First-principles data

A (010) surface slab of CuAu5 (film thickness ca. 8 Å, Miller–Bravais indices {11-20} in the hexagonal parent, Li substitution at the outermost Au positions) was studied in r²SCAN, where its calculated electronic band gap equals 0.0 eV.